First-principles data

Within r2SCAN meta-GGA, tetragonal SmNi2Sn2(112) surface (P4/nmm) (spin-unpolarized) is found to have a surface energy per unit area of 1.20 J m-2.
orthorhombic Sc4NiGe8(111) surface (Pmm2) (spin-unpolarized) was studied in r2SCAN meta-GGA, where its surface energy per unit area equals 1.15 J m-2.